## YZnAsO (P4/nmm), (100) surface, 4.0 Å film
DFT-LDA results
remark: doubtful: it includes the strain energy of another functional's geometry
surface formation energy: 0.97 J/m^2

## PtCu4 (Immm), (001) surface, 19.5 Å film
DFT (r2SCAN) results
surface formation energy: 1.95 J/m^2

## MnSe (Fm-3m), (001) surface, 7.7 Å film
DFT (PBE) results
remark: doubtful: it includes the strain energy of another functional's geometry
surface formation energy: 0.13 J/m^2

## CdHg₂Te₃ (Imm2, No. 44), (010) surface plane, 6.9 Å film
DFT (PBEsol) results
surface formation energy: 0.20 J/m^2